ZrCoSi [P63mc]
functional: GGA-PBEsol
enthalpy of formation: -0.82 eV atom⁻¹

CaYCo2Ga [Imm2, #44]
functional: r²SCAN
enthalpy of formation: -0.11 eV atom⁻¹

Mg4SSe2Te [C222, #21]
functional: optPBE-vdW
remark: doubtful: it includes the strain energy of another functional's geometry
enthalpy of formation: -1.29 eV atom⁻¹

Ni2AgCu6Sn3 [Imm2]
functional: WC
remark: doubtful: it includes the strain energy of another functional's geometry
enthalpy of formation: 0.03 eV atom⁻¹

MgGaAlS3Se [Cc]
functional: r²SCAN
enthalpy of formation: -1.15 eV atom⁻¹

Pt2Zn [Fd-3m, #227]
functional: PET-OMAD-S (machine-learned potential)
enthalpy of formation: 0.00 eV atom⁻¹

Mo4CuGeC2 [P-6m2]
functional: r²SCAN+SOC
enthalpy of formation: 0.03 eV atom⁻¹

PbBi2HfO6 [R3, #146]
functional: GGA-PBEsol
enthalpy of formation: -1.90 eV atom⁻¹

Ta2NbWSe8 [Pmm2]
functional: GGA-PBEsol
remark: doubtful: it includes the strain energy of another functional's geometry
enthalpy of formation: -0.75 eV atom⁻¹

HfTiVN4 [Cmc21, #36]
functional: r²SCAN+SOC
enthalpy of formation: -1.53 eV atom⁻¹

VCoSi [R-3m, #166]
functional: optB86b-vdW
remark: doubtful: it includes the strain energy of another functional's geometry
enthalpy of formation: -0.20 eV atom⁻¹

InPbTe2 [P4/mmm, #123]
functional: SevenNet-0 (machine-learned potential)
enthalpy of formation: -0.37 eV atom⁻¹

BaCuZnGe2 [I-4m2]
functional: PET-OMat-S (machine-learned potential)
enthalpy of formation: -0.36 eV atom⁻¹

NaScO2 [R-3m, #166]
functional: r²SCAN+D3(BJ)
enthalpy of formation: -2.87 eV atom⁻¹

AgCNO [Pnnm]
functional: GGA-PBEsol
enthalpy of formation: -0.12 eV atom⁻¹

P2O2Te [I4/mmm, #139]
functional: GGA-PBEsol
enthalpy of formation: -0.28 eV atom⁻¹